DFT results

Q: What does LAK on r2SCAN geometries give for an O atom (bonded to 1 In, 1 Ga and 2 Zn; 3.91 Å from the defect) at an O vacancy holding one H (charge +1; as H on metal; the missing O was bonded to 1 In, 1 Ga and 1 Zn; nearest metals Ga at 1.8 Å, In at 2.1 Å, Zn at 2.5 Å, Ga at 2.8 Å and Zn at 3.4 Å) in amorphous In-Ga-Zn-O (In:Ga:Zn = 1:2:1) (remark: such values missed their lab check; a learned potential made the glass)?
A: The ¹⁷O quadrupolar coupling constant C_Q is 1.30 MHz.